With PBEsol, we obtain for HfTi2N2 (Immm) a theoretical band gap of 0.00 eV.

Calculations on BaAuAgSnGe (C2, monoclinic) with MS-PBEl yield a theoretical band gap of 0.00 eV.

With GW (G0W0@r2SCAN), we obtain for Sn4Si3GeSe12 (P1, triclinic) a theoretical band gap of 2.01 eV.

With HSEsol, we obtain for Al4S4TeSe (Cm, monoclinic) (-4.5% biaxial strain in the (100) plane, other dimensions held) a theoretical band gap of 0.96 eV.

Calculations on BeCdSnSiP4 (I-4, tetragonal) with PBEsol+D3(BJ) yield a theoretical band gap of 0.81 eV.

Calculations on Al4P2AsSb (R3m) with r²SCAN yield a theoretical band gap of 0.52 eV.

Calculations on palmierite-type Ba3Nb2O8 with LDA yield a theoretical band gap of 4.45 eV.

Calculations on InAl4AsPSb3 (Cm, monoclinic) with LC-ωPBE yield a theoretical band gap of 5.50 eV.

With r²SCAN, we obtain for Zr3Ta6BC2 (C2/m, monoclinic) a theoretical band gap of 0.00 eV.

With OFR2, we obtain for Zr2Ti2GeSi (P4mm, tetragonal) a theoretical band gap of 0.00 eV.

With r2SCAN+rVV10, we obtain for Hf3Se5Te (R3, rhombohedral) a theoretical band gap of 0.55 eV.

With HSE12s, we obtain for Mo3B4 (Immm, orthorhombic) a theoretical band gap of 0.00 eV.

Calculations on SrMgIn3 (I-4m2) with PBEsol yield a theoretical band gap of 0.00 eV.

With HSE06, we obtain for CdZn2Se3 (Imm2, orthorhombic) a theoretical band gap of 1.98 eV.

Calculations on SrNi (P63/mmc, hexagonal) (on the lattice of BaNi) with HSE03 yield a theoretical band gap of 0.00 eV.

Calculations on SrMg2Ag4 (I4/mmm, tetragonal) with HSE12s yield a theoretical band gap of 0.00 eV.

With LDA, we obtain for YSc2GaN4 (Cmmm) (-2.4% biaxial strain in the (001) plane, other dimensions held) a theoretical band gap of 0.23 eV.

With HSE06, we obtain for HfZrO4 (Pmn21, orthorhombic) a theoretical band gap of 4.67 eV.

With HSE03, we obtain for AgBi3S6 (P-1) a theoretical band gap of 0.00 eV.

With TASK, we obtain for CsRhS2 (R-3m, rhombohedral) a theoretical band gap of 1.43 eV.

With optB88-vdW, we obtain for InGaZnO4 (R3m) (-4.5% uniaxial strain along [11-20]) a theoretical band gap of 0.98 eV. In experiments on unstrained InGaZnO4 (R-3m), the band gap is 3.5 eV (single crystal).

Calculations on CsNaMg2P2 (P4mm) with HSE06 yield a theoretical band gap of 1.80 eV.

Calculations on SrCa2F6 (P-31m, trigonal) with evGW0@r2SCAN yield a theoretical band gap of 10.94 eV.

Calculations on MgHfNi4 (F-43m, cubic) with PBEsol yield a theoretical band gap of 0.00 eV.

With HISS, we obtain for La2Ag2Al (Immm, orthorhombic) (on the lattice of Ca2Ag2Al) a theoretical band gap of 0.00 eV.

With HSE06, we obtain for CaLaCu2As2 (P-3m1) a theoretical band gap of 0.00 eV.

With HSE06, we obtain for TlCdRhI6 (P312) a theoretical band gap of 1.94 eV.

Calculations on CaZnSn (P63/mmc, hexagonal) with HSEsol yield a theoretical band gap of 0.00 eV.

With vdW-DF-C09, we obtain for Sn5Ge4Si (Imm2, orthorhombic) (at 2 GPa) a theoretical band gap of 0.00 eV.

With HSE06, we obtain for rhombohedral BiAlO3 (R3c) (+2.4% biaxial strain in the (11-20) plane, other dimensions held) a theoretical band gap of 4.25 eV.

Calculations on Fe5SiAs (P4/mmm, tetragonal) with HSE06 yield a theoretical band gap of 0.00 eV.

Calculations on TaVN2 (Pmm2, orthorhombic) with HSE06 yield a theoretical band gap of 0.00 eV.